Computed values

According to DFT (PBEsol), hexagonal Sn4Co6ZrSi2 [P-6m2] (on the lattice of ZrCo6Ge4Si2) has a theoretical band-gap energy of 0.00 eV.
At the SCAN+rVV10 level, tetragonal AlAuTi2 [I4/mmm] (on the lattice of Hf2AuAl) shows a DOS near EF (about ±0.2 eV) of 0.609 states/eV per atom, an average electron speed at the Fermi level of 4.459 10⁵ m/s, a spin polarisation in the vicinity of the Fermi level of 26.22 % and a maximum local spin moment of 0.749 μB.
According to DFT (PBEsol), beta-lithium orthotantalate (-1% uniaxial strain along [100]) has a conduction-band effective mass of 1.52 m₀.
According to r2SCAN meta-GGA, trigonal Ru3Mo2 [P3m1] (-0.75% uniaxial strain along [0001]) has a lattice constant a of 2.751 Å, a c lattice constant of 21.92 Å, a density of 11.45 g/cc, a ⟨dNN⟩ of 2.672 Å, a shortest Mo–neighbor distance in the first coordination shell of 2.663 Å and a maximum distance from Mo to its first-shell neighbors of 2.922 Å.
According to PET-OMat-S (machine-learned potential), Mn2MoN [R3m] has a Debye temperature (elastic) of 484.6 K.
At the PET-OMAD-S (machine-learned potential) level, monoclinic CuBSSe [Cc] (remark: without LO-TO splitting) shows an ω_max(Γ) of 630 cm^-1.
At the HSE06 hybrid DFT level, monoclinic PdNiCo2 [P21/m] shows a net magnetic moment μ of 1.34 μB per atom.
According to AM05, gamma''-Ni3Nb (+1.5% biaxial strain in the (001) plane) has a DOS near EF (about ±0.2 eV) of 0.443 states/eV per atom and an average electron speed at the Fermi level of 3.890 10⁵ m/s.
At the PET-OMAD-S (machine-learned potential) level, hexagonal NbSc2B6 [P6/mmm] (remark: without LO-TO splitting) shows an ω_max(Γ) of 796 cm^-1.
According to MACE-MPA-0 (machine-learned potential), hexagonal AuNi3 [P63/mmc] has an incompressibility of 164 GPa.
According to HSE06@PBE, orthorhombic sodium aurate [Cmcm] (+1% uniaxial strain along [010]) has a theoretical band-gap energy of 2.90 eV.
At the r2SCAN meta-GGA level, monoclinic Sr2SiCN4 [C2/m] (-2.4% biaxial strain in the (001) plane) shows a theoretical minimum direct band gap of 1.724 eV.
At the DFT (PBEsol) level, tetragonal GaBN2 [P-4m2] (-1% uniaxial strain along [110]) shows a theoretical minimum direct band gap of 3.458 eV.
At the PET-OMat-S (machine-learned potential) level, tetragonal PdOsSc2 [P4/mmm] shows an incompressibility of 127 GPa.
At the PET-OMat-S (machine-learned potential) level, trigonal AlB2N3 [P-3m1] (remark: doubtful: it includes the strain energy of another functional's geometry) shows a ΔHf of -0.54 eV/atom.
According to DFT-LDA, tetragonal Zn2Ir2La [I4/mmm] has a DOS near EF (about ±0.2 eV) of 0.528 states/eV per atom.
At the optB86b-vdW level, NiSe2 [P-3m1] shows a DOS near EF (about ±0.2 eV) of 0.486 states/eV per atom and an average electron speed at the Fermi level of 4.753 10⁵ m/s.
At the PBEsol+D3(BJ) level, triclinic ordered AlTeBr0.25Cl0.25I0.5 [P1] (remark: doubtful: it includes the strain energy of another functional's geometry) shows a ΔHf of -0.78 eV/atom.
According to PBEsol+SOC, rhombohedral BiAm [R-3m] has a net magnetic moment μ of 0.00 μB per atom.
At the WC level, triclinic ordered CuTe0.25Se0.25S1.5 [P1] (remark: doubtful: it includes the strain energy of another functional's geometry) shows a ΔHf of -0.11 eV/atom.
At the r²SCAN+D3(BJ) level, triclinic C18H14O2S2 [P-1] (at 2 GPa) shows a theoretical minimum direct band gap of 1.099 eV.
At the r2SCAN meta-GGA level, rhombohedral Ag3Na2FrSb2 [R-3m] (remark: doubtful: it relaxed to a cell whose proportions differ from the given one's by over 8%) shows a hole effective mass (harmonic mean over directions) of 0.247 m₀.
At the DFT-LDA level, CuSnBi [I4mm] shows an incompressibility of 69 GPa.
According to DFT (PBEsol), tetragonal PbB2S4 [I422] (on the lattice of PbB2Se4) has a theoretical band-gap energy of 2.01 eV.